DFT results

We ran SevenNet-l3i5 (machine-learned potential) on orthorhombic AlCdB4 (Immm) and found that its lowest optical phonon frequency at Γ (imaginary shown as negative) is -307.2 1/cm.
When trigonal Zn4S3Te (P3m1) is calculated with B3PW91, the theoretical minimum vertical band gap is 1.564 eV.
When rhombohedral GeTe (-0.5% biaxial strain in the (0001) plane) is calculated with r2SCAN, the εzz (z normal to the (0001) plane) is 0.586 %.
We ran PBEsol on AlIn3P3Sb (Pm) and found that its polycrystalline shear modulus in the Voigt-Reuss-Hill approximation is 31.05 GPa, its E_VRH is 80.01 GPa, its Γ-point frequency of the computational cell's topmost phonon branch is 413.8 1/cm, its mixing enthalpy with respect to Pmm2 In4P3Sb and Pmm2 Al4P3Sb is 5.279 meV atom⁻¹, its Poisson's ratio (Hill) is 0.288 and its empirical Vickers hardness estimate is 4.689 GPa.
We ran r2SCAN on monoclinic Mg4SrSO4 (C2/m) and found that its volume per atom is 13.0 Å³/atom.
We ran HSE06 on Cd3HgZn2Te6 (Cm) and found that its theoretical minimum vertical band gap is 1.307 eV.
When cubic V3HfCo4 (Im-3m) is calculated with r2SCAN, the volume per atom is 13.0 Å³/atom.
We ran PBEsol on hexagonal SiGe (P-6m2) (+1.2% shear strain between [0001] and [11-20]) and found that its lowest optical phonon frequency at Γ (imaginary shown as negative) is 60.10 1/cm.
We ran HSE06 on orthorhombic La3PS2 (Immm) and found that its lowest optical phonon frequency at Γ (imaginary shown as negative) is 95.58 1/cm.
When orthorhombic PbNa2I4 (Cmmm) (-2.4% biaxial strain in the (001) plane) is calculated with PET-OMat-S (machine-learned potential), the strain energy is 2.947 meV atom⁻¹ and the mean in-plane stress σ∥ (positive = tensile) is -0.506 GPa.
When trigonal Cd2Ba2O2SeTe (P3m1) is calculated with PBEsol, the theoretical band gap is 0.84 eV.
We ran revPBE0 on monoclinic Hg2Ge2P3As (C2) and found that its theoretical band gap is 1.13 eV.
When trigonal Zn5Ca3O8 (P3m1) is calculated with LDA (remark: doubtful: it includes the strain energy of another functional's geometry), the ΔHf is -2.19 eV/atom.
When tetragonal AlMn2 (I4/mcm) is calculated with HSE06 (remark: not the ground state; doubtful), the average DOS within approximately ±0.2 eV of the Fermi level is 0.581 states/eV per atom, the elastic stiffness c11 is 206.9 GPa, the elastic stiffness c12 is 181.6 GPa, the elastic stiffness c13 is 58.58 GPa, the elastic stiffness c33 is 343.1 GPa and the elastic stiffness c44 is 81.36 GPa.
When rhombohedral GaYH6 (R-3m) is calculated with r2SCAN, the unit cell dimension a is 4.290 angstrom, the lattice parameter c is 12.87 angstrom, the ρ is 4.001 g cm⁻³ and the nearest-neighbor distance averaged over all atoms is 1.797 angstrom.
We ran r2SCAN on GaAlP2 (R3m) and found that its volume per atom is 20.4 Å³/atom.
When cubic Mn2WSi (Fm-3m) is calculated with r2SCAN, the unit cell dimension a is 5.755 angstrom, the ρ is 11.22 g cm⁻³ and the nearest-neighbor distance averaged over all atoms is 2.492 angstrom.
When cubic AlNi2Si (Fm-3m) is calculated with HSE06, the lowest optical phonon frequency at Γ (imaginary shown as negative) is 153.3 1/cm.
When rhombohedral TaSe2 (R-3m) (-2.25% uniaxial strain along [11-20], other dimensions held) is calculated with HSE06+D3(BJ), the lowest optical phonon frequency at Γ (imaginary shown as negative) is 163.4 1/cm.
When Sr2PtSe (P4/mmm) is calculated with WC+SOC, the CBM effective mass is 0.17 m_e.
We ran PBEsol on Ca2PdZn3 (R-3m) and found that its bulk modulus K is 68 GPa.
When tetragonal Sn4PtIr (P4/mmm) (+1.6% biaxial strain in the (001) plane) is calculated with r2SCAN, the εzz (z normal to the (001) plane) is -1.596 %.
When tetragonal GaAg2Rh (P4/mmm) is calculated with PET-MAD-S 1.6 (machine-learned potential), the lowest optical phonon frequency at Γ (imaginary shown as negative) is 95.43 1/cm.
When trigonal AlGa2AsSb2 (P3m1) is calculated with HSE06, the volume per atom is 27.1 Å³/atom.
We ran HSE06 on tetragonal Au2TiHf (P4mm) and found that its average DOS within approximately ±0.2 eV of the Fermi level is 0.405 states/eV per atom and its Fermi velocity averaged over the Fermi surface is 5.467 10⁵ m/s.
When cubic Ir7Nb (Fm-3m) is calculated with rev-vdW-DF2, the average DOS within approximately ±0.2 eV of the Fermi level is 0.792 states/eV per atom.
We ran CAM-B3LYP on rhombohedral ZnBiAsO (R-3m) and found that its theoretical minimum vertical band gap is 3.629 eV.
We ran r2SCAN on monoclinic AlGaSb2 (P21/m) (remark: without LO-TO splitting) and found that its maximum zone-center phonon frequency (no LO-TO splitting) is 329 1/cm.
When orthorhombic GaIn2BSb3P (Pmm2) is calculated with PET-OMAD-S (machine-learned potential), the polycrystalline shear modulus in the Voigt-Reuss-Hill approximation is 26.04 GPa, the E_VRH is 68.03 GPa, the Γ-point frequency of the computational cell's topmost phonon branch is 521.5 1/cm, the mixing enthalpy with respect to Pmm2 In2GaBSb4 and Pmm2 In2GaBP4 is 8.615 meV atom⁻¹, the Poisson's ratio (Hill) is 0.306 and the empirical Vickers hardness estimate is 3.932 GPa.
When hexagonal AlInPt2Mg4 (P-6m2) is calculated with PET-OMAD-S (machine-learned potential), the ΔHf is -0.60 eV/atom.
We ran PET-OMat-S (machine-learned potential) on rhombohedral AuPtLa2 (R-3m) and found that its polycrystalline shear modulus in the Voigt-Reuss-Hill approximation is 18.66 GPa, its E_VRH is 50.76 GPa, its elastic stiffness c11 is 83.30 GPa, its elastic stiffness c12 is 46.18 GPa, its elastic stiffness c13 is 51.63 GPa and its elastic stiffness c33 is 78.87 GPa.
When orthorhombic VCuAuAgTe4 (P222) is calculated with PBEsol (remark: doubtful), the CBM effective mass is 1.29 m_e.